DFT results

formula & symmetry & case & functional & remark & result \\
\hline
monoclinic Ge$_2$PdPt$_3$Si$_2$ & Pm & - & r²SCAN & - & density of states N(E) averaged over approximately E$_F$ ± 0.2 eV 0.247 states/eV per atom \\
cubic GaSn$_2$ & Fm$\bar{3}$m & in the unit cell of AgSn$_2$ & GGA-PBE & doubtful & density of states N(E) averaged over approximately E$_F$ ± 0.2 eV 0.638 states/eV per atom; avg. Fermi velocity v$_F$ 10.05 10⁵ m/s \\
orthorhombic CoMoNbRu & Pmmm & +1% (100) biaxial strain, out-of-plane dimension fixed & r²SCAN & - & density of states N(E) averaged over approximately E$_F$ ± 0.2 eV 1.015 states/eV per atom; avg. Fermi velocity v$_F$ 4.645 10⁵ m/s \\
cubic Co$_2$Nb & Fd$\bar{3}$m & - & LDA (VWN) & - & density of states N(E) averaged over approximately E$_F$ ± 0.2 eV 1.560 states/eV per atom \\
tetragonal Co$_2$Fe$_4$MnNi$_3$ & P4mm & in the unit cell of MnFe$_4$Pd$_2$Ni$_3$ & r²SCAN & - & density of states N(E) averaged over approximately E$_F$ ± 0.2 eV 0.743 states/eV per atom; electron spin polarization in an energy window around E$_F$ -59.43 %; highest spin magnetic moment among all atomic sites 3.708 Bohr magnetons \\
tetragonal Fe$_2$Ni & I4/mmm & - & GGA-PBE & - & density of states N(E) averaged over approximately E$_F$ ± 0.2 eV 0.811 states/eV per atom; avg. Fermi velocity v$_F$ 3.582 10⁵ m/s; electron spin polarization in an energy window around E$_F$ -39.20 %; highest spin magnetic moment among all atomic sites 2.553 Bohr magnetons \\
TaNb2VN4 & R3m & at 1.5 GPa & GGA-PBE & - & density of states N(E) averaged over approximately E$_F$ ± 0.2 eV 0.605 states/eV per atom \\
PbAg4Sb2 & R-3m & on the lattice of NaAg4Sb2 & GGA-PBE & - & density of states N(E) averaged over approximately E$_F$ ± 0.2 eV 0.229 states/eV per atom \\
cubic W$_2$Zr & Fd$\bar{3}$m & +1.2% uniaxial strain parallel to [111] & GGA-PBEsol & - & density of states N(E) averaged over approximately E$_F$ ± 0.2 eV 0.459 states/eV per atom; energy relative to the unstrained structure 2.008 meV atom⁻¹; stress along the uniaxial loading direction (positive for tension) 3.098 GPa \\
orthorhombic CoFe$_4$ & Fmmm & - & GGA-PBEsol & - & density of states N(E) averaged over approximately E$_F$ ± 0.2 eV 1.001 states/eV per atom; electron spin polarization in an energy window around E$_F$ 7.84 %; highest spin magnetic moment among all atomic sites 2.379 Bohr magnetons \\
Nb2RuCu & P4/mmm & -3% uniaxial strain along [001] & revTPSS & - & density of states N(E) averaged over approximately E$_F$ ± 0.2 eV 0.801 states/eV per atom; avg. Fermi velocity v$_F$ 2.892 10⁵ m/s \\
cubic GaHg & P2$_1$3 & -2% uniaxial strain parallel to [001] & LDA & - & density of states N(E) averaged over approximately E$_F$ ± 0.2 eV 0.441 states/eV per atom \\
ZrTe2 & P-3m1 & - & r2SCAN+rVV10 & - & density of states N(E) averaged over approximately E$_F$ ± 0.2 eV 0.207 states/eV per atom; avg. Fermi velocity v$_F$ 4.018 10⁵ m/s; modulus of rigidity (Hill average) 20.51 GPa; isotropic Young's modulus in the Voigt–Reuss–Hill (VRH) scheme 49.22 GPa; C$_{11}$ 76.09 GPa; C$_{12}$ 15.74 GPa \\
trigonal N$_2$NbTa & P$\bar{3}$m1 & -1.2% biaxial strain parallel to (0001) & GGA-PBE & - & density of states N(E) averaged over approximately E$_F$ ± 0.2 eV 0.194 states/eV per atom; energy relative to the unstrained structure 7.411 meV atom⁻¹; half-trace of the in-plane stress tensor (compression negative) -9.388 GPa \\
orthorhombic AuBa$_2$S$_4$Sb & Pmmm & under 1.5 GPa & vdW-DF-cx & - & density of states N(E) averaged over approximately E$_F$ ± 0.2 eV 0.318 states/eV per atom \\
VTaC2 & P4/mmm & - & GGA-PBE & - & density of states N(E) averaged over approximately E$_F$ ± 0.2 eV 0.495 states/eV per atom; avg. Fermi velocity v$_F$ 5.274 10⁵ m/s \\